DFT results

Within harmonic transition-state theory on r²SCAN+rVV10//rev-vdW-DF2, the dissociation of adsorbed SiH3Cl into adsorbed SiH3 and Cl on the I-covered, Si-terminated Mo3Si(110) surface (5.9 I nm⁻²) (1.35 nm² cell) (remark: the same calculation in rev-vdW-DF2 missed its lab check on clean surfaces' barriers; an adsorbed state may be short-lived) is found to have a log10 of the backward rate constant in site⁻¹ s⁻¹ at 300 °C and unit coverages of 9.5. Within harmonic transition-state theory on RPBE//rev-vdW-DF2, the reaction [CH3][N]1[SiH2]2[N]([CH3])[C]12[CH3]* → [CH3][N]1[SiH]2[N]([CH3])[C]12[CH3]* + H* on Ni/Si-terminated NiSi(010) (axes b < a < c) (remark: a pose with a barely broken bond is lower) is found to have a log10 of the backward rate constant in site⁻¹ s⁻¹ at 300 °C and unit coverages of 8.0. Within harmonic transition-state theory on rev-vdW-DF2, the reaction RhCl(CO)2* + BH2* → Rh(CO)2* + BH2Cl* on Rh(111) (remark: this method missed its lab check on barriers; a ligand is bound by another atom than usual) is found to have a log10 of the backward rate constant in site⁻¹ s⁻¹ at 300 °C and unit coverages of 8.5. the ALD surface step H2O* + F* → HF* + OH* on Ru(0001) with 11.8 nm⁻² of preadsorbed F (1.02 nm² cell) was studied in harmonic transition-state theory on RPBE//rev-vdW-DF2 (remark: an adsorbed state may be short-lived), where its log10 of the backward rate constant in site⁻¹ s⁻¹ at 300 °C and unit coverages equals 8.7. Within harmonic transition-state theory on rev-vdW-DF2, SiH2I2(ads) → SiHI2(ads) + H(ads) over Cp-precovered (1.9 per nm²) Co/Si-terminated CoSi(100) (1.56 nm² cell) (remark: this method missed its lab check on clean surfaces' barriers) is found to have a log10 of the backward rate constant in site⁻¹ s⁻¹ at 300 °C and unit coverages of 9.0 and a log10 of the reactive sticking probability at 300 °C, assuming no blocking by the layer of 0.0. the reaction Ir(EtCp)(chd)* + O* → Ir(cyclo[CH2CHCHCHCHCH])(EtCp)* + OH* on Ir(100) (chd: 1,3-cyclohexadiene) was studied in harmonic transition-state theory on RPBE//rev-vdW-DF2 (remark: an adsorbate's ring lies on the surface, and has nearly left its metal; a lower path, on which other bonds change too, may exist), where its log10 of the backward rate constant in site⁻¹ s⁻¹ at 300 °C and unit coverages equals -20.5. the decomposition of surface-bound HCOOH to surface-bound HCOO and H on Mo(110) with 4.5 coadsorbed N(CH3)2 per nm² (1.12 nm² cell) was studied in harmonic transition-state theory on rev-vdW-DF2 (remark: this method missed its lab check on clean surfaces' barriers; the layer rearranges into a higher form than its reference, and a lower one may exist; an adsorbed state may be short-lived; the barrier may be too high, as the path starts above the reactants' lowest state), where its log10 of the backward rate constant in site⁻¹ s⁻¹ at 300 °C and unit coverages equals 0.2.